Compound & Space group & Method & Result \\
\hline
ZrHfAmKO6 & Cm & r2SCAN & number of electrons in occupied 5d states per Hf atom 1.7; centre of gravity of the occupied Hf 5d states with respect to the top of the valence band -4.05 eV; number of electrons in occupied 4d states per Zr atom 1.8; centre of gravity of the occupied Zr 4d states with respect to the top of the valence band -4.00 eV; number of electrons in occupied 2p states per O atom 4.9; centre of gravity of the occupied O 2p states with respect to the top of the valence band -3.04 eV \\
ZnCoSc & P-62m & r2SCAN & NN Co–Zn separation 2.46 Å; NN Sc–Co separation 2.70 Å \\
FeMn3Sc2 & Cmcm & r2SCAN & NN Mn–Fe separation 2.50 Å; first-neighbor distance r(Mn–Mn) 2.50 Å; NN Sc–Mn separation 2.93 Å \\
AuY2O2 & I4/mmm & r2SCAN & bare intraband plasma frequency ħω_p 4.18 eV; lowest bare plasma energy over all polarisations 0.47 eV; lowest bulk plasmon energy 2.16 eV; width of the transparency window above the plasmon 0.22 eV; fraction of incident sunlight absorbed by an opaque specimen 54 %; visible light transmission (VLT) through a 10 nm film 88 % \\